Calculated properties

- AlN (aluminum nitride) [P63mc], primary N recoil, wurtzite (B4), 4-fold coordinated by Al, 192-atom box at 0 K, initial momentum tilted about 3° from [10-10] and 59° from the bond vector toward a neighbor, with the Al atom 3.6 Å ahead lying 0.5 Å off the recoil axis, one simulation with 15.7 eV transferred to the struck atom: r2SCAN molecular dynamics time of the highest potential energy 42.3 fs, distance of the struck atom from its site (at the highest potential energy) 2.57 Å, closest Al-Al approach in the cell 2.68 Å, closest Al-N approach in the cell 1.57 Å, closest N-N approach in the cell 1.41 Å
- Si3N4 (silicon nitride), primary N recoil, one simulation in a 182-atom β-Si3N4 cell at 0 K, 17.2 eV transferred to an atom outside the threefold axes with 3 bonds to Si, momentum tilted approx. 3° from [-1010] and 55° from the direction of a bonded neighbour, N atom at forward distance 4.1 Å and lateral offset 0.5 Å: r2SCAN molecular dynamics time of the highest potential energy 67.3 fs, distance of the struck atom from its site (at the highest potential energy) 3.14 Å, closest N-N approach in the cell 1.32 Å, closest N-Si approach in the cell 1.48 Å, closest Si-Si approach in the cell 2.65 Å
- SiO2 (silica), primary O recoil, α-quartz phase, one run, 13.1 eV primary knock-on atom with 2 bonds to Si, 180 atoms, T = 0 K, initial velocity along [-0.78 1 -0.22 -0.16] at 89° to one of its bond vectors, aimed 0.8 Å off the O atom 3.5 Å ahead: r2SCAN molecular dynamics time of the highest potential energy 64.8 fs, distance of the struck atom from its site (at the highest potential energy) 2.68 Å, closest O-O approach in the cell 1.39 Å, closest O-Si approach in the cell 1.53 Å, closest Si-Si approach in the cell 2.34 Å
- Si (silicon) [Fd-3m], primary Si recoil, struck atom bonded to 4 Si, 14.3 eV transferred, single event, 144 atoms per cell, 0 K, initial momentum along [0.84 -0.49 -1], 15° off the direction to a bonded atom, Si lying 2.3 Å downrange at a lateral offset of 0.6 Å: r2SCAN molecular dynamics time of the highest potential energy 89.9 fs, distance of the struck atom from its site (at the highest potential energy) 1.53 Å, closest Si-Si approach in the cell 1.66 Å
- Al2O3 (alumina), primary Al recoil, corundum structure, PKA coordinated by 6 O, 190-atom supercell at 0 K, recoil direction [1 -0.12 -0.88 -0.05], 38° from the direction to a bonded neighbor, impact parameter 0.8 Å with the Al atom 2.7 Å ahead, single trajectory, PKA energy 81 eV: r2SCAN molecular dynamics time of the highest potential energy 58.9 fs, distance of the struck atom from its site (at the highest potential energy) 2.78 Å, closest Al-Al approach in the cell 1.30 Å, closest Al-O approach in the cell 1.16 Å, closest O-O approach in the cell 1.30 Å